DFT results

According to DFT (LDA), cubic W<sub>6</sub>IrAl intermetallic [Pm-3] has a theoretical band gap E<sub>g</sub> of 0.00 eV.

At the MS-PBEl level, L12 CrNi<sub>3</sub> [Pm-3m] (+2% uniaxial strain along [001], other dimensions held) shows an electronic density of states near the Fermi level (within about 0.2 eV) of 0.965 states/eV per atom, a mean Fermi speed of 2.109 10⁵ m/s, a near-E<sub>F</sub> spin polarization of 76.51 %, a maximum local spin moment of 2.665 μB, a strain energy of 3.247 meV atom⁻¹ and a σ<sub>uniaxial</sub> (tensile > 0) of 5.283 GPa.

According to PET-MAD-S 1.6 (machine-learned potential), tetragonal strontium platinum germanide SrPtGe<sub>3</sub> [I4mm] (+1.2% uniaxial strain along [001]) has a min. optical phonon freq. at Γ (imag. as negative) of 84.65 cm^-1.

At the DFT (PBEsol) level, orthorhombic ZrRhAl<sub>2</sub> intermetallic [Cmcm] shows a bulk resistivity at room temperature of 42.3 micro-ohm cm.

At the DFT (PBEsol) level, Rb2H2S [I4/mmm] shows a formation energy of -0.64 eV atom⁻¹.

According to DFT (r2SCAN), tetragonal Al<sub>4</sub>As<sub>3</sub>P [P-4m2] (+2% biaxial strain in the (001) plane) has a unit-cell parameter a of 4.057 Å, a unit-cell parameter c of 11.02 Å, a theoretical density of 3.328 g/cc, an average nearest-neighbor distance of 2.446 Å, a minimum first-shell distance around As of 2.465 Å and a d<sub>max</sub> from As to its first coordination shell of 2.467 Å.

According to DFT (PBEsol), tetragonal francium lithium mercury sulfide FrLiHgS<sub>2</sub> [I-4m2] has an atomic volume of 25.5 Å³ per atom.

At the MACE-MPA-0 (machine-learned potential) level, hexagonal Nb<sub>2</sub>Ni intermetallic [P6<sub>3</sub>/mmc] (remark: without LO-TO splitting) shows a maximum zone-center phonon frequency (no LO-TO splitting) of 175 cm^-1.